InGaZnO4 in a low-density amorphous state at 4.75 g/cm³, O atom (of a hydroxyl; neighbours In at 2.12 Å (which has 5 O), In at 2.40 Å (5 O); H at 0.979 Å; 0.98 Å from the defect) at interstitial H (charge +1; as a hydroxyl; nearest metals In at 2.6 Å, In at 2.6 Å, In at 3.0 Å, Ga at 3.0 Å and Zn at 3.3 Å) by LAK on r2SCAN geometries (remark: such values missed their lab check; a learned potential made the glass; the sign means little, as η is near 1) => quadrupole coupling C_Q of ¹⁷O -5.86 MHz, field-gradient asymmetry η 0.93